[GGA-PBEsol] Be2Sn2PAs3 (#5): direction-averaged hole mass m_h (harmonic mean) = 0.166 mₑ
[SevenNet-l3i5 (machine-learned potential)] SnGe7Se3Te5 (#6), neutral missing germanium atom (V_Ge) (site 1 of 7), 32 atoms per supercell, pure elements as reference: energy of formation = 0.0 eV
[r²SCAN] LiScNiSi (#216), substitutional phosphorus impurity at the silicon site (P_Si), substitution level 1/8: a-axis length = 5.933 Å, ⟨d⟩ from the doped site to its 8 NNs = 2.569 Å, change in average atomic volume = -0.258 %
[HSE12] CdZn3S2Se2 (#160), substitutional bismuth impurity at the zinc site (Bi_Zn) (next to 4 S), substitution level 1/12: computed widest band gap in the vicinity of the Fermi level = 0.962 eV, computed HOMO-LUMO gap = 0.901 eV, net spin magnetisation per cell = 1 μB, maximum atom-resolved spin moment = 0.321 μB
[HSE12] La2Sb (Pnma), (001) surface, 5.2 Å film: work function Φ = 2.8 eV
[HSE] PtPd5Cu6 (#65), (010) surface plane, thickness t = 12.6 Å (remark: doubtful: it includes the strain energy of another functional's geometry): γ_surf = 1.4 J/m^2
[r2SCAN+rVV10] CrAlSe3 (#36): a-axis length = 3.772 Å, b-axis lattice constant = 19.37 Å, cell parameter along the c axis = 6.139 Å, density ρ = 4.679 g/cm^3, mean nearest-neighbour distance = 2.403 Å, mean interlayer d-spacing = 9.684 Å
[TASK] SnS2 (#166): electron band mass = 0.65 mₑ
[vdW-DF3-opt1] CsBaIrH6 (#216), (110) surface plane, thickness t = 11.7 Å (remark: doubtful: it includes the strain energy of another functional's geometry): γ_surf = 0.3 J/m^2
[GGA-PBEsol] Mg3Hf3Zr (#176), (0001) surface plane, thickness t = 7.4 Å: near-Fermi-level density of states (DOS, window half-width ≈ 0.2 eV) = 0.962 states/eV per atom
[r²SCAN] Mg3V2O8 (#64), substitutional cobalt impurity at the magnesium site (Co_Mg) (site 1 of 2), substitution level 1/6: net spin magnetisation per cell = 3 μB, maximum atom-resolved spin moment = 2.591 μB
[HSE] Ca3ZnAl3Ge2 (P-62m), neutral Zn-on-Ge antisite, 27-atom cell: near-Fermi-level density of states (DOS, window half-width ≈ 0.4 eV) = 0.264 states/eV per atom
[revTPSS] Nb3CN2 (#36), neutral missing niobium atom (V_Nb) (next to 1 C and 5 N), calculated in a cell of 24 atoms: near-Fermi-level density of states (DOS, window half-width ≈ 0.4 eV) = 0.348 states/eV per atom
[M11] RbScFeCl6 (#149): computed HOMO-LUMO gap = 10.36 eV, maximum atom-resolved spin moment = 3.724 μB
[HSE] Co5Ni3Si4 (#6), substitutional antimony impurity at the silicon site (Sb_Si) (site 4 of 4), substitution level 1/8: near-Fermi-level density of states (DOS, window half-width ≈ 0.4 eV) = 0.352 states/eV per atom
[r2SCAN+rVV10] Ba2NiP (#160), neutral antisite nickel on the phosphorus sublattice (Ni_P), calculated in a cell of 28 atoms: near-Fermi-level density of states (DOS, window half-width ≈ 0.4 eV) = 0.644 states/eV per atom